formula	symmetry	theory	formation energy from the elements [eV atom⁻¹]
cubic Sn3SiC4	P-43m	PET-OMat-S (machine-learned potential)	0.6
trigonal AuGaO2	P3m1	DFT (PBE)	-0.7